Crystal; Space group; Method; Néel point [K]; Mean-field estimate of the ordering temperature [K]; Curie–Weiss temperature [K]; Spin-wave bandwidth [meV]; Largest spin-wave velocity [km/s]; Minimum magnon velocity v_min [km/s]
tetragonal NiRuRh₆; P4/mmm, #123; r2SCAN; 120; 158; -66; 89; 45; 25